{"compound": "O2 adsorbed on the Si-terminated (112) surface of tetragonal MoSi2", "method": "RPBE//rev-vdW-DF2", "remark": "the same calculation in rev-vdW-DF2 missed its lab check; the surface itself rearranges; some starts fell apart, so it may be short-lived", "adsorption energy ΔE_ads (exothermic negative) [eV]": -1.65, "formation energy with H2O(g) and H2(g) as reference states [eV]": 3.07}